First-principles data

Within PBEsol on r2SCAN geometries, Pt substituting for Ta in amorphous Ta<sub>50</sub>N<sub>32</sub>O<sub>18</sub> (averaged over the different sites) (remark: not checked against measurements; a learned potential made the glass; only 2 sites gave a value; sites were chosen for an easy hop of the host's atom) is found to have a defect-pair binding energy with a neighbouring V_Ta (positive: attractive, negative: repulsive) of -0.20 eV and an activation energy of the vacancy hop relative to that of Ta itself (difference in barriers minus vacancy binding) of 0.84 eV.

Pd on Ta's site in amorphous TaB2 (mean over sites) was studied in RPBE on r2SCAN geometries (remark: not checked against measurements; a learned potential made the glass; only 2 sites gave a value; sites were chosen for an easy hop of the host's atom), where its defect-pair binding energy with a neighbouring V_Ta (positive: attractive, negative: repulsive) equals 0.10 eV and its activation energy of the vacancy hop relative to that of Ta itself (difference in barriers minus vacancy binding) equals -1.82 eV.

Within RPBE on r2SCAN geometries, Pt substituting for Ta in amorphous Ni<sub>50</sub>Ta<sub>50</sub> (averaged over the different sites) (remark: not checked against measurements; a learned potential made the glass; only 2 sites gave a value; sites were chosen for an easy hop of the host's atom) is found to have a defect-pair binding energy with a neighbouring V_Ta (positive: attractive, negative: repulsive) of -0.20 eV and a jump barrier into an adjacent tantalum vacancy of 0.61 eV.

Within RPBE on r2SCAN geometries, V at an Ta site in a-TaB<sub>2</sub> (averaged over the different sites) (remark: not checked against measurements; a learned potential made the glass; sites were chosen for an easy hop of the host's atom) is found to have a defect-pair binding energy with a neighbouring V_Ta (positive: attractive, negative: repulsive) of -0.16 eV, a jump barrier into an adjacent tantalum vacancy of 1.26 eV and an activation energy of the vacancy hop relative to that of Ta itself (difference in barriers minus vacancy binding) of -0.41 eV.